Task: estimate the rVV10 result for CrTa$_2$S$_5$Se [Cm, no. 8] (remark: without LO-TO splitting).
Answer: highest Γ-point phonon frequency 378 cm^-1

Q: What does SevenNet-0 (machine-learned potential) give for In$_5$PAs$_4$ [Imm2, no. 44] (remark: without LO-TO splitting)?
A: The highest Γ-point phonon frequency is 288 cm^-1.

Q: What does PET-OMat-S (machine-learned potential) give for AgNi$_2$Co$_3$ [P$\bar{6}$m2, no. 187] (remark: without LO-TO splitting)?
A: The highest Γ-point phonon frequency is 280 cm^-1.

Q: What does PET-OMat-S (machine-learned potential) give for In$_3$Au [Pmmn, no. 59] (remark: doubtful: it relaxed to a cell whose proportions differ from the given one's by over 8%; without LO-TO splitting)?
A: The highest Γ-point phonon frequency is 155 cm^-1.

Q: What does GGA-PBEsol give for Bi$_3$La$_7$N$_2$ [Cmmm, no. 65] (remark: without LO-TO splitting)?
A: The highest Γ-point phonon frequency is 365 cm^-1.

Q: What does SevenNet-l3i5 (machine-learned potential) give for Ti$_2$HfScSb$_2$ [I4mm, no. 107] (remark: without LO-TO splitting)?
A: The highest Γ-point phonon frequency is 225 cm^-1.

Q: What does MACE-MPA-0 (machine-learned potential) give for GaNi$_2$Y [P6$_3$/mmc, no. 194] (remark: without LO-TO splitting)?
A: The highest Γ-point phonon frequency is 230 cm^-1.

Q: What does GGA-PBEsol give for RhCoNiAl3 [P4mm] (remark: without LO-TO splitting)?
A: The highest Γ-point phonon frequency is 397 cm^-1.

Q: What does PET-OMat-S (machine-learned potential) give for Ni$_2$PtCo$_2$ [I4/mmm, no. 139] (remark: without LO-TO splitting)?
A: The highest Γ-point phonon frequency is 250 cm^-1.

Task: estimate the GGA-PBEsol result for CoRuMnV [F$\bar{4}$3m, no. 216] (remark: without LO-TO splitting).
Answer: highest Γ-point phonon frequency 252 cm^-1

Q: What does SevenNet-0 (machine-learned potential) give for LiCsTeCl$_6$ [P312, no. 149] (remark: without LO-TO splitting)?
A: The highest Γ-point phonon frequency is 267 cm^-1.

Q: What does MACE-MPA-0 (machine-learned potential) give for Cu2CoBr4 [I-42m] (remark: without LO-TO splitting)?
A: The highest Γ-point phonon frequency is 201 cm^-1.